| crystal | space group | case | theory | result |
|---|---|---|---|---|
| ZnIrSbO$_6$ | P4$_2$nm | 600 K | r2SCAN meta-GGA | lattice thermal conductivity (a) 7.5 W/(m K); lattice thermal conductivity (b) 7.5 W/(m K); lattice thermal conductivity (c) 9.0 W/(m K) |
| RhO(OH) | Pmn2$_1$ | 600 K | r2SCAN meta-GGA | lattice thermal conductivity 40 W/(m K); isotopically pure lattice thermal conductivity 40 W/(m K); lattice thermal conductivity in 100 nm grains 25 W/(m K); lattice thermal diffusivity 10 mm²/s; isochoric heat capacity 3.87 MJ/(m³ K); heat capacity weighted anharmonic linewidth percent of frequency 1.2 |